Computed values

r2SCAN run on Cd4OS3 (Pmn21) finished: rms displacement along one axis at 0 K (Cd) = 0.046 Å, rms displacement along one axis at 0 K (O) = 0.059 Å, rms displacement along one axis at 0 K (S) = 0.054 Å
r2SCAN run on AlRuFeV (F4̄3m) finished: rms displacement along one axis at 0 K (V) = 0.038 Å, rms displacement along one axis at 0 K (Fe) = 0.037 Å, rms displacement along one axis at 0 K (Ru) = 0.030 Å, rms displacement along one axis at 0 K (Al) = 0.044 Å
r2SCAN+rVV10 run on CH₃NH₃F (R3m) finished: rms displacement along one axis at 0 K (C) = 0.094 Å, rms displacement along one axis at 0 K (H) = 0.151 Å, rms displacement along one axis at 0 K (N) = 0.076 Å, rms displacement along one axis at 0 K (F) = 0.081 Å
r2SCAN run on Ni₂₀Hf₃B₆ (Fm3̄m) finished: rms displacement along one axis at 0 K (Hf) = 0.029 Å, rms displacement along one axis at 0 K (Ni) = 0.039 Å, rms displacement along one axis at 0 K (B) = 0.059 Å
r2SCAN+rVV10 run on Al₄Sb₃As (P4̄3m) finished: rms displacement along one axis at 0 K (Al) = 0.053 Å, rms displacement along one axis at 0 K (Sb) = 0.039 Å, rms displacement along one axis at 0 K (As) = 0.043 Å
r2SCAN+rVV10 run on Sr3US6 (R-3c) finished: rms displacement along one axis at 0 K (Sr) = 0.046 Å, rms displacement along one axis at 0 K (U) = 0.029 Å, rms displacement along one axis at 0 K (S) = 0.057 Å
r2SCAN run on double perovskite ReInSr₂O₆ finished: rms displacement along one axis at 0 K (Sr) = 0.041 Å, rms displacement along one axis at 0 K (In) = 0.031 Å, rms displacement along one axis at 0 K (Re) = 0.026 Å, rms displacement along one axis at 0 K (O) = 0.060 Å
r2SCAN+U run on Fe₃Ba₂O₈ (P1̄) finished: rms displacement along one axis at 0 K (Ba) = 0.038 Å, rms displacement along one axis at 0 K (Fe) = 0.040 Å, rms displacement along one axis at 0 K (O) = 0.059 Å
r2SCAN run on Pd₂TmSi₂ (I4/mmm) finished: rms displacement along one axis at 0 K (Tm) = 0.034 Å, rms displacement along one axis at 0 K (Pd) = 0.037 Å, rms displacement along one axis at 0 K (Si) = 0.048 Å
r2SCAN+U run on MgCo3MnO8 (C2) finished: rms displacement along one axis at 0 K (Mg) = 0.056 Å, rms displacement along one axis at 0 K (Co) = 0.033 Å, rms displacement along one axis at 0 K (Mn) = 0.035 Å, rms displacement along one axis at 0 K (O) = 0.049 Å
r2SCAN run on holmium hydride oxide (F4̄3m) finished: rms displacement along one axis at 0 K (Ho) = 0.029 Å, rms displacement along one axis at 0 K (O) = 0.054 Å, rms displacement along one axis at 0 K (H) = 0.124 Å
r2SCAN+U run on Ce3(BO3)2Cl3 (P63/m) finished: rms displacement along one axis at 0 K (Ce) = 0.036 Å, rms displacement along one axis at 0 K (B) = 0.053 Å, rms displacement along one axis at 0 K (O) = 0.062 Å, rms displacement along one axis at 0 K (Cl) = 0.058 Å
r2SCAN run on ScGe₃ (Cmcm) finished: rms displacement along one axis at 0 K (Sc) = 0.045 Å, rms displacement along one axis at 0 K (Ge) = 0.043 Å
r2SCAN run on Al₂InN₃ (Cmc2₁) finished: rms displacement along one axis at 0 K (In) = 0.033 Å, rms displacement along one axis at 0 K (Al) = 0.042 Å, rms displacement along one axis at 0 K (N) = 0.049 Å
r2SCAN run on LiYSiO4 (P21/c) finished: rms displacement along one axis at 0 K (Li) = 0.083 Å, rms displacement along one axis at 0 K (Y) = 0.035 Å, rms displacement along one axis at 0 K (Si) = 0.041 Å, rms displacement along one axis at 0 K (O) = 0.055 Å
r2SCAN run on B2 AgLi finished: rms displacement along one axis at 0 K (Li) = 0.091 Å, rms displacement along one axis at 0 K (Ag) = 0.051 Å
r2SCAN+U run on monoclinic TiO (C2/m) finished: rms displacement along one axis at 0 K (Ti) = 0.039 Å, rms displacement along one axis at 0 K (O) = 0.052 Å
r2SCAN run on AgIn5O8 (F-43m) finished: rms displacement along one axis at 0 K (Ag) = 0.047 Å, rms displacement along one axis at 0 K (In) = 0.035 Å, rms displacement along one axis at 0 K (O) = 0.055 Å
r2SCAN run on TaPrNaKO₅ (P4/nmm) finished: rms displacement along one axis at 0 K (K) = 0.069 Å, rms displacement along one axis at 0 K (Na) = 0.059 Å, rms displacement along one axis at 0 K (Pr) = 0.033 Å, rms displacement along one axis at 0 K (Ta) = 0.029 Å, rms displacement along one axis at 0 K (O) = 0.059 Å
r2SCAN+U run on CuMnO3 (P-1) finished: rms displacement along one axis at 0 K (Cu) = 0.040 Å, rms displacement along one axis at 0 K (Mn) = 0.034 Å, rms displacement along one axis at 0 K (O) = 0.052 Å
r2SCAN run on MgCu₂O₄ (I4₁/amd) finished: rms displacement along one axis at 0 K (Cu) = 0.039 Å, rms displacement along one axis at 0 K (Mg) = 0.053 Å, rms displacement along one axis at 0 K (O) = 0.057 Å
r2SCAN run on CrNdOSe₂ (C2/m) finished: rms displacement along one axis at 0 K (Nd) = 0.033 Å, rms displacement along one axis at 0 K (Cr) = 0.040 Å, rms displacement along one axis at 0 K (O) = 0.054 Å, rms displacement along one axis at 0 K (Se) = 0.039 Å
r2SCAN run on stannite-type copper zinc tin selenide finished: rms displacement along one axis at 0 K (Cu) = 0.054 Å, rms displacement along one axis at 0 K (Zn) = 0.049 Å, rms displacement along one axis at 0 K (Sn) = 0.039 Å, rms displacement along one axis at 0 K (Se) = 0.043 Å
r2SCAN run on Bi₂SmO₄I (P4/mmm) finished: rms displacement along one axis at 0 K (Sm) = 0.032 Å, rms displacement along one axis at 0 K (Bi) = 0.030 Å, rms displacement along one axis at 0 K (O) = 0.057 Å, rms displacement along one axis at 0 K (I) = 0.045 Å